Computed values

Crystal	Method	Remark	Result
single Ru adatom on the Cu(100) surface whose outermost layer is one-quarter Cr	RPBE	not checked against measurements; functionals disagree on its spin; the added element's arrangement is assumed	minimum activation energy for surface diffusion by hopping 0.998 eV; activation energy for adatom exchange with a surface atom 0.773 eV
Mo adatom on Ti(0001)	PBEsol	the same calculation in r2SCAN+rVV10 missed its lab check on barriers; the search for paths was incomplete; a saddle lies slightly off the traced path; a lower route may have been missed; the program warned about an electronic state; functionals disagree on its spin	minimum activation energy for surface diffusion by hopping 0.229 eV
Ru adatom on Re(0001)	RPBE	the same calculation in r2SCAN+rVV10 missed its lab check on barriers	minimum activation energy for surface diffusion by hopping 0.532 eV
a single Cu adatom on two layers of pseudomorphic Ag on Mo(110)	r²SCAN+rVV10	not checked against measurements; probably depends on the cell's size; the added element's arrangement is assumed	minimum activation energy for surface diffusion by hopping 0.310 eV
Rh adatom (single) on Rh(111), top layer Rh_3Au in composition	RPBE	not checked against measurements; functionals disagree on its spin; the added element's arrangement is assumed	minimum activation energy for surface diffusion by hopping 0.663 eV
isolated iridium adatom on the clean (0001) face of alpha-phase Al2O3	r²SCAN+rVV10	this method missed its lab check on barriers; assumes that the spin changes freely along the path	minimum activation energy for surface diffusion by hopping 0.345 eV
single Ti atom adsorbed on bare Si(100) in the p(2×2) asymmetric-dimer reconstruction	r²SCAN+rVV10	this method missed its lab check on barriers; assumes that the spin changes freely along the path	minimum activation energy for surface diffusion by hopping 1.354 eV
single W adatom on diamond(111), with one H on each top C atom	r²SCAN+rVV10	this method missed its lab check on barriers; a lower site between the capping atoms may have been missed	minimum activation energy for surface diffusion by hopping 0.004 eV
single Cu adatom on the Ru(0001) surface whose outermost layer is one-quarter Sn	PBEsol	not checked against measurements; the added element's arrangement is assumed	minimum activation energy for surface diffusion by hopping 0.600 eV
a single Cu adatom on two layers of pseudomorphic Ru on Ir(111)	PBEsol	not checked against measurements; the added element's arrangement is assumed	minimum activation energy for surface diffusion by hopping 0.125 eV
single Ru adatom on the W(110) surface whose outermost layer is one-quarter Bi	RPBE	not checked against measurements; the adatom is metastable, as it's lower once it enters or rearranges the surface; it may sink or react before it hops; probably depends on the cell's size; the added element's arrangement is assumed	minimum activation energy for surface diffusion by hopping 1.270 eV; activation energy for adatom exchange with a surface atom 0.219 eV
Pd adatom on Ag(111)	PBEsol	the same calculation in r2SCAN+rVV10 missed its lab check on barriers	minimum activation energy for surface diffusion by hopping 0.061 eV
lone Mo adatom on W-terminated WC(0001) with nothing else adsorbed	r²SCAN+rVV10	this method missed its lab check on barriers	minimum activation energy for surface diffusion by hopping 0.409 eV
isolated Ni adatom on one pseudomorphic Ni layer grown on Co(0001)	r²SCAN+rVV10	not checked against measurements; the added element's arrangement is assumed	minimum activation energy for surface diffusion by hopping 0.074 eV
single Cu adatom on Ti(1 ML, pseudomorphic)/Ta(110)	r²SCAN+rVV10	not checked against measurements; the added element's arrangement is assumed	minimum activation energy for surface diffusion by hopping 0.274 eV
a single Fe adatom on bare TiN(100)	rev-vdW-DF2	the same calculation in r2SCAN+rVV10 missed its lab check on barriers	minimum activation energy for surface diffusion by hopping 0.353 eV
single Ir adatom on 4H-SiC(0001), with one H on each top Si atom	HSE06//r²SCAN+rVV10	the same calculation in r2SCAN+rVV10 missed its lab check on barriers; the adatom is metastable, as it's lower once it enters or rearranges the surface; it may sink or react before it hops; it has partly or wholly broken a bond of the surface	minimum activation energy for surface diffusion by hopping 0.205 eV
Rh adatom on bare GaN(10-10)	HSE06//r²SCAN+rVV10	the same calculation in r2SCAN+rVV10 missed its lab check on barriers	minimum activation energy for surface diffusion by hopping 0.017 eV; hopping diffusion barrier along the second easiest direction 0.954 eV
C adatom on Al(111)	PBEsol	the same calculation in r2SCAN+rVV10 missed its lab check on barriers	minimum activation energy for surface diffusion by hopping 0.597 eV
Ru adatom on Nb(100)	r²SCAN+rVV10	this method missed its lab check on barriers; the program warned about an electronic state	minimum activation energy for surface diffusion by hopping 1.442 eV
single In adatom on monolayer MoS2	rev-vdW-DF2	the same calculation in r2SCAN+rVV10 missed its lab check on barriers; the program warned about an electronic state	minimum activation energy for surface diffusion by hopping 0.067 eV
single H adatom on bare rutile TiO2(110)	HSE06//r²SCAN+rVV10	the same calculation in r2SCAN+rVV10 missed its lab check on barriers; the program warned about an electronic state; may depend on the cell and k-mesh; depends on the slab's thickness	minimum activation energy for surface diffusion by hopping 1.261 eV; hopping diffusion barrier along the second easiest direction 2.252 eV
Mo adatom on Zn(0001)	RPBE	the same calculation in r2SCAN+rVV10 missed its lab check on barriers; functionals disagree on its spin	minimum activation energy for surface diffusion by hopping 0.828 eV